DFT results

Mg₂S₂Se₃Zn₃ (space group Imm2, #44), under biaxial strain of +2% in the (010) plane, other dimensions fixed / DFT-PBEsol / hole mass (harmonic mean over directions): 0.408 m_e / energy relative to the unstrained cell: 7.727 meV/atom / mean in-plane stress, positive in tension: 2.651 GPa
Hf₂PtS₂Se₄ (space group Cm, #8), -1% uniaxial strain parallel to [001] / rev-vdW-DF2 (remark: doubtful) / hole mass (harmonic mean over directions): 0.406 m_e
AlFTe (space group P1̄, #2) / vdW-DF / hole mass (harmonic mean over directions): 0.606 m_e
AlB₂N₃ (space group P6₃/m, #176) / vdW-DF3-opt2 / hole mass (harmonic mean over directions): 1.213 m_e
K5AgO2Se (space group P4/mmm), -2% uniaxial strain along [001] / DFT (LDA) (remark: doubtful) / hole mass (harmonic mean over directions): 1.945 m_e
P₆PdSr (space group C2/m, #12) / sX-LDA (remark: doubtful) / hole mass (harmonic mean over directions): 0.280 m_e
BaIO₆Sc (space group P312, #149) / DFT-HSE06 (remark: doubtful) / hole mass (harmonic mean over directions): 1.614 m_e
CSe₂ (space group P4₂/mnm, #136), at 1 GPa / DFT (LDA) (remark: doubtful) / hole mass (harmonic mean over directions): 0.633 m_e
ordered NaSe₀.₅S₀.₅ (space group P6₃mc, #186), (101̄0)-plane biaxial strain: -0.8% / DFT (LDA) (remark: doubtful) / hole mass (harmonic mean over directions): 0.576 m_e
C₃H₅N₉ (space group P1̄, #2), (001)-plane biaxial strain: -1% / DFT-r2SCAN / hole mass (harmonic mean over directions): 5.471 m_e
Ag₂AlF₆Na (space group Fm3̄m, #225) / DFT-HSE06 (remark: doubtful) / hole mass (harmonic mean over directions): 3.545 m_e
Ga4Al3Sb4As3 (space group Imm2) / r2SCAN+SOC / hole mass (harmonic mean over directions): 0.121 m_e
C₆N₆O₃ (space group P2₁, #4), under biaxial strain of +2.25% in the (001) plane, other dimensions fixed / rVV10 (remark: doubtful) / hole mass (harmonic mean over directions): 4.923 m_e
B₂GaNP₂ (space group P3m1, #156) / DFT-r2SCAN / hole mass (harmonic mean over directions): 0.359 m_e / shear modulus (Hill average): 141.1 GPa / Young's modulus (Hill average): 331.5 GPa / elastic constant C11: 382.6 GPa / elastic constant C12: 67.13 GPa
CdKO₂Rb (space group I4mm, #107) / WC / hole mass (harmonic mean over directions): 2.123 m_e
AsPSb₂Si₂Zn₂ (space group P1, #1), P1 chemical order, 50% hetero-pairs / rMS-RPBEl / hole mass (harmonic mean over directions): 0.181 m_e
SSeSi (space group P2₁/c, #14), +2% uniaxial strain parallel to [001] / rev-vdW-DF2 (remark: doubtful: two programs disagree under rev-vdW-DF2) / hole mass (harmonic mean over directions): 1.684 m_e
C₈H₆BrN₃O₂ (space group P1̄, #2), (001)-plane biaxial strain: +2.4% / r2SCAN+D3(BJ) / hole mass (harmonic mean over directions): 2.352 m_e / energy relative to the unstrained cell: 0.865 meV/atom / mean in-plane stress, positive in tension: 0.492 GPa
N₂O (space group Pnma, #62), shear strain of +1.12% between the [001] and [100] directions / mTASK (remark: doubtful) / hole mass (harmonic mean over directions): 4.085 m_e
Br₈C₁₀N₂ (space group P2₁/c, #14), at 1 GPa / DFT (LDA) (remark: doubtful) / hole mass (harmonic mean over directions): 2.602 m_e
Mg₂O₈Sb₂Sr (space group P3̄, #147), in the SrMg₂P₂O₈ lattice / DFT-HSE06 (remark: doubtful) / hole mass (harmonic mean over directions): 4.853 m_e
bromoform (CHBr₃) (space group P6₃, #173) / MVS (remark: doubtful) / hole mass (harmonic mean over directions): 4.361 m_e
C5FeO5 (space group C2/c) / r2SCAN+D3(BJ) (remark: doubtful) / hole mass (harmonic mean over directions): 6.384 m_e
O₄TaY (space group P4̄m2, #115) / WC / hole mass (harmonic mean over directions): 1.362 m_e